PBE predicts that a neutral O interstitial defect in Ag3CuI4 [P-43m] (vs. pure elements, 32 atoms/cell) has a formation enthalpy of 0.8 eV.